First-principles data

When a Cr(Mg) center in MgO (M_tot = 3 μ_B at q = +1, M_tot = 4 μ_B at q = 0) is calculated with HISS, the ΔQ in the one-dimensional configuration coordinate diagram (+1/0) is 1.63 amu^½ Å and the maximum atomic displacement between charge states +1 and 0 is 0.23 Å.
When the V(Ga)–Hf(In) pair in InGaZnO4 in P2/m, monoclinic (ordered cation arrangement, In site with 6 O at 2.19 Å on average, magnetization 0 μB in charge state +2, 1 μB in charge state +1, metastable geometry in both charge states +2 and +1) is calculated with HISS (remark: the same atoms are lower as another defect; the spin is unsure; may be a broken-symmetry spin state; an unsure charge correction), the ΔQ in the one-dimensional configuration coordinate diagram (+2/+1) is 3.95 amu^½ Å and the maximum atomic displacement between charge states +2 and +1 is 0.28 Å.
We ran HISS on a Mo(Si) center in zinc-blende SiC (M_tot = 0 μ_B at q = +2, M_tot = 1 μ_B at q = +1) and found that its ΔQ in the one-dimensional configuration coordinate diagram (+2/+1) is 0.61 amu^½ Å and its maximum atomic displacement between charge states +2 and +1 is 0.05 Å.
We ran HSE06 on Ge on Cd's site in zinc-blende CdTe in F-43m (net spin 0 μB at charge +2 and 1 μB at charge +1) and found that its ΔQ in the one-dimensional configuration coordinate diagram (+2/+1) is 4.03 amu^½ Å and its maximum atomic displacement between charge states +2 and +1 is 0.14 Å.
We ran DD-r²SCAN on a V(N) center in BN in F-43m, cubic (M_tot = 0 μ_B at q = +1, M_tot = 1 μ_B at q = 0) and found that its ΔQ in the one-dimensional configuration coordinate diagram (+1/0) is 1.12 amu^½ Å and its maximum atomic displacement between charge states +1 and 0 is 0.14 Å.
We ran r2SCAN on the H(i)–N(O) pair in ZnO (M_tot = 1 μ_B at q = +3, M_tot = 0 μ_B at q = +2) (remark: one charge is never the lowest (negative U); the pair isn't bound at some charges; one charge would lose its carrier to a band) and found that its ΔQ in the one-dimensional configuration coordinate diagram (+3/+2) is 2.97 amu^½ Å and its maximum atomic displacement between charge states +3 and +2 is 0.20 Å.
When the V(Ga)–Ca(Ga) pair in β-Ga2O3 in C2/m, monoclinic (at Ga sites with 4 O neighbors (average 1.84 Å) and 6 O neighbors (average 2.00 Å), spin moment 1 μB in the -1 charge state and 0 μB in the -2 charge state) is calculated with r2SCAN (remark: one charge is never the lowest (negative U)), the ΔQ in the one-dimensional configuration coordinate diagram (-1/-2) is 3.88 amu^½ Å and the maximum atomic displacement between charge states -1 and -2 is 0.46 Å.
We ran HSE06 on a N(O) center in ferroelectric orthorhombic HfO2 (4-fold Hf-coordinated O site, mean distance 2.18 Å, total magnetic moment 0 μB for q = +5 and 1 μB for q = +4, metastable configuration for q = +5) (remark: it has rearranged away from the named sites; one charge is never the lowest (negative U); an unsure charge correction; a lower structure may be missing) and found that its ΔQ in the one-dimensional configuration coordinate diagram (+5/+4) is 3.29 amu^½ Å and its maximum atomic displacement between charge states +5 and +4 is 0.18 Å.